At the r²SCAN+rVV10 level, Na4BeBr6 (Cc) shows a shortest Be–Br distance of 2.18 Å and a shortest Na–Br distance of 2.77 Å.
According to DFT-r2SCAN, Al3RhLa2 (R-3m, No. 166) has a shortest Rh–Al distance of 2.80 Å and a shortest La–Al distance of 3.28 Å.
At the r²SCAN+rVV10 level, TlCeP2S7 (P21/c) shows a shortest P–S distance of 2.00 Å, a shortest Ce–S distance of 2.91 Å and a shortest Tl–S distance of 3.21 Å.
According to r²SCAN+U, Mo3TlFr2F12 (R-3m, No. 166) has a shortest Mo–F distance of 2.03 Å, a shortest Tl–F distance of 2.80 Å and a shortest Fr–F distance of 3.00 Å.
According to DFT-r2SCAN, Zn3PtBa4 (Pmm2, No. 25) has a shortest Pt–Zn distance of 2.62 Å, a NN Zn–Zn separation of 2.64 Å, a shortest Ba–Pt distance of 3.25 Å and a shortest Ba–Zn distance of 3.30 Å.
According to r²SCAN+rVV10, W2CrSe4S2 (Pc, No. 7) has a shortest Cr–S distance of 2.36 Å and a shortest W–Se distance of 2.52 Å.
At the DFT-r2SCAN level, Ga4Co5Ti (P4/mmm, No. 123) shows a shortest Co–Ga distance of 2.49 Å and a shortest Ti–Co distance of 2.51 Å.
According to r²SCAN+rVV10, Hg2K3Cl7 (I4/mmm, No. 139) has a shortest Hg–Cl distance of 2.54 Å and a shortest K–Cl distance of 3.05 Å.
At the DFT-r2SCAN level, GaSc4SbO (Cmcm, No. 63) shows a shortest Sc–O distance of 2.11 Å, a shortest Sc–Ga distance of 2.85 Å and a shortest Sc–Sb distance of 2.92 Å.
According to DFT-r2SCAN, Al4Sr5 (C2/m, No. 12) has a NN Al–Al separation of 2.62 Å and a shortest Sr–Al distance of 3.40 Å.
According to DFT-r2SCAN, Tl2BiW3O12 (R-3m) has a shortest W–O distance of 1.90 Å, a shortest Bi–O distance of 2.23 Å and a shortest Tl–O distance of 2.78 Å.
According to DFT-r2SCAN, ScMg6S8 (Fm-3m, No. 225) has a shortest Sc–S distance of 2.56 Å and a shortest Mg–S distance of 2.60 Å.
At the DFT-r2SCAN level, Rh6Ca3P5 (Pmmn, No. 59) shows a shortest Rh–P distance of 2.29 Å, a shortest Ca–P distance of 2.86 Å and a shortest Ca–Rh distance of 2.97 Å.
According to DFT-r2SCAN, TaVRuGa (F-43m) has a shortest Ta–Ru distance of 2.69 Å, a shortest Ta–V distance of 2.69 Å and a shortest V–Ga distance of 2.69 Å.
According to r²SCAN+rVV10, C13H12O5 (P2_1, No. 4) has a shortest H–O distance of 0.98 Å, a shortest C–H distance of 1.08 Å, a shortest C–O distance of 1.21 Å and a NN C–C separation of 1.34 Å.
According to DFT-r2SCAN, OsMgPbO6 (P312, No. 149) has a shortest Os–O distance of 1.86 Å, a shortest Mg–O distance of 2.04 Å and a shortest Pb–O distance of 2.45 Å.
At the r²SCAN+rVV10 level, C26H20N6 (P-1, No. 2) shows a shortest C–H distance of 1.08 Å, a shortest C–N distance of 1.17 Å and a NN C–C separation of 1.33 Å.
At the DFT-r2SCAN level, RuTi2Si2 (P4/mbm, No. 127) shows a NN Si–Si separation of 2.38 Å, a shortest Ru–Si distance of 2.39 Å and a shortest Ti–Si distance of 2.56 Å.
According to r²SCAN+rVV10, OsGd4Cl4 (C2/c, No. 15) has a shortest Gd–Cl distance of 2.83 Å and a shortest Gd–Os distance of 2.90 Å.
At the DFT-r2SCAN level, GdYRh2Ga (Imm2) shows a shortest Rh–Ga distance of 2.56 Å, a shortest Gd–Rh distance of 2.90 Å and a shortest Y–Rh distance of 2.91 Å.
At the DFT-r2SCAN level, AlPtFeMn (F-43m, No. 216) shows a shortest Fe–Al distance of 2.61 Å, a shortest Mn–Fe distance of 2.61 Å and a shortest Mn–Pt distance of 2.61 Å.
According to r²SCAN+rVV10, C15H8O4 (P-1, No. 2) has a shortest H–O distance of 1.00 Å, a shortest C–H distance of 1.08 Å, a shortest C–O distance of 1.23 Å and a NN C–C separation of 1.38 Å.
According to r²SCAN+rVV10, C15H15NO3S (P-1) has a shortest H–N distance of 1.02 Å, a shortest C–H distance of 1.08 Å, a shortest C–O distance of 1.22 Å, a NN C–C separation of 1.38 Å and a shortest O–S distance of 1.43 Å.
According to r²SCAN+rVV10, C2H12N6O6S2Zn (Fdd2, No. 43) has a shortest N–H distance of 1.01 Å, a shortest C–N distance of 1.33 Å, a shortest O–S distance of 1.50 Å and a shortest Zn–O distance of 1.95 Å.